DFT results

crystal & space group & functional & G$_{VRH}$ [GPa] & VRH Young's modulus [GPa] & Poisson's ratio (Voigt–Reuss–Hill average) & aggregate compressional wave velocity V$_P$ [km s⁻¹] & transverse elastic wave velocity in the polycrystal [km s⁻¹] & Debye temperature from elastic wave velocities [K] \\
\hline
Al6 Nb1 Ti1 & C2/m & PET-OMat-S (machine-learned potential) & 85.60 & 205.6 & 0.201 & 7.621 & 4.661 & 608.8 \\